Calculated properties

With HSE06 on r²SCAN geometries, we obtain for an In atom (neighbours O at 2.15, 2.15, 2.18, 2.22, 2.30 and 2.45 Å; H at 2.15 Å; nearest metal Zn at 2.93 Å; 2.15 Å from the defect) at interstitial H (charge 0; as H on metal; nearest metals Zn at 1.8 Å, In at 2.2 Å, In at 3.0 Å, Zn at 3.1 Å and Zn at 3.3 Å) in amorphous InGaZnO4 of low density (5.53 g/cm³) (remark: a learned potential made the glass; the structure isn't a minimum in HSE06; this method's Ga and In couplings were 30 to 70% too small in two measured radicals; the isotropic part lacks core polarization; this form is never the stable one in HSE06) a ¹¹⁵In Fermi contact hyperfine coupling of -174 MHz, a smallest-magnitude principal value of the ¹¹⁵In hyperfine tensor of -157 MHz, a ¹¹⁵In hyperfine coupling tensor principal component (intermediate in magnitude) of -181 MHz and a ¹¹⁵In hyperfine interaction along the principal axis of strongest coupling of -185 MHz.
With r²SCAN+rVV10, we obtain for a C atom (in C8H21HfN2; bonded to 2 H, N and C; C-N 1.45 Å, C-C 1.53 Å) of the adsorbed product of the step O-Hf(NEt2)3* → O-HfH(NEt2)2* + EtN=CHMe (earlier: Hf(NEt2)4 binds at O-H and loses NEt2 as HNEt2) on α-cristobalite SiO2(101) with 4.9 single silanols per nm² (coverage 0.61 per nm²) (remark: the product may have lower forms) a min. C-H bond distance of 1.10 Å, a length of the longest carbon–hydrogen bond of 1.11 Å and a height relative to the topmost heavy atom of the surface before adsorption of 3.2 Å.